Calculations on Ir on Si's site in 3C-SiC (space group F-43m) (charge +1) with r2SCAN + T-matrix (remark: not checked against measurements; the defect's scattering is probably a little low; a weak resonance can come from the cell's size) yield a resonant frequency of phonon–defect scattering of 3.5 THz. Calculations on Er on the Si site (Er_{Si}) in zinc-blende GeSi (space group F-43m) (off-center erbium in the +1 charge state, ordered host model) with HSE06 (partly with r2SCAN force constants) + T-matrix (remark: not checked against measurements; rough, as its electronic state depends on the k-points; the real, disordered material conducts heat much less well) yield a resonant frequency of phonon–defect scattering of 1.2 THz. With r2SCAN + T-matrix, we obtain for interstitial Ni in zinc-blende AlAs (space group F-43m) (neutral) (remark: not checked against measurements) a resonant frequency of phonon–defect scattering of 1.9 THz. Calculations on substitutional Fe (Fe_{C}) in diamond (C) (charge state q = 0) with HSE06 (partly with r2SCAN force constants) + T-matrix (remark: not checked against measurements; from a small supercell, whose images affect the defect strongly) yield a resonant frequency of phonon–defect scattering of 8.7 THz. Calculations on Sb on the Ga site (Sb_{Ga}) in GaAs (q = +1, spin S = 1/2) with r2SCAN + T-matrix (remark: not checked against measurements; the defect's scattering is probably a little low; a weak resonance can come from the cell's size; leaves out scattering by the defect's spin or reorientation) yield a resonant frequency of phonon–defect scattering of 1.4 THz. With HSE06 (partly with r2SCAN force constants) + T-matrix, we obtain for Ta in an interstitial position (Ta_{i}) in zinc-blende BAs (q = +1) (remark: not checked against measurements; from a small supercell, whose images affect the defect strongly) a resonant frequency of phonon–defect scattering of 2.3 THz. Calculations on Ir on Si's site in diamond cubic Si (space group Fd-3m) (charge +1) with HSE06 (partly with r2SCAN force constants) + T-matrix (remark: not checked against measurements; from a small supercell, whose images affect the defect strongly) yield a resonant frequency of phonon–defect scattering of 2.2 THz. With HSE06 (partly with r2SCAN force constants) + T-matrix, we obtain for Co on the Al site (Co_{Al}) in AlN (neutral charge state, spin magnetic moment 4 μB) (remark: not checked against measurements; leaves out scattering by the defect's spin or reorientation) a resonant frequency of phonon–defect scattering of 4.9 THz. With r2SCAN + T-matrix, we obtain for In on the Al site (In_{Al}) in α-Al2O3 (space group R-3c) (charge state q = 0) (remark: not checked against measurements) a resonant frequency of phonon–defect scattering of 4.1 THz. Calculations on F on the N site (F_{N}) in c-BN (charge state q = 0) with HSE06 (partly with r2SCAN force constants) + T-matrix (remark: not checked against measurements; from a small supercell, whose images affect the defect strongly; rough, as a distortion around the defect is nearly unstable) yield a resonant frequency of phonon–defect scattering of 4.8 THz. Calculations on substitutional Pd (Pd_{Ge}) in Ge (charge state q = 0) with PBEsol (partly with r2SCAN force constants) + T-matrix (remark: not checked against measurements; the change in the bonds probably reaches beyond the atoms calculated; rough, as its electronic state depends on the k-points; the host's gap nearly or wholly closes in this functional; rough, as an atom is too loosely held to be harmonic; the force constants are rough) yield a resonant frequency of phonon–defect scattering of 0.57 THz. With HSE06 (partly with r2SCAN force constants) + T-matrix, we obtain for Se on the N site (Se_{N}) in GaN (q = +1) (remark: not checked against measurements; the defect's scattering is probably a little low; a weak resonance can come from the cell's size) a resonant frequency of phonon–defect scattering of 3.3 THz. With r2SCAN + T-matrix, we obtain for Mo on the In site (Mo_{In}) in InP (charge state +1, 2 unpaired electrons) (remark: not checked against measurements; the defect's scattering is probably a little low; a weak resonance can come from the cell's size; leaves out scattering by the defect's spin or reorientation) a resonant frequency of phonon–defect scattering of 2.9 THz. Calculations on Cu in an interstitial position (Cu_{i}) in MgO (q = +1) with HSE06 (partly with r2SCAN force constants) + T-matrix (remark: not checked against measurements; the defect's scattering is probably a little low; a weak resonance can come from the cell's size; rough, as an atom is too loosely held to be harmonic) yield a resonant frequency of phonon–defect scattering of 1.6 THz.